Calculated properties

Ag(001)/rutile-structured SnO2(110); r²SCAN+rVV10; spacing 1.83 Å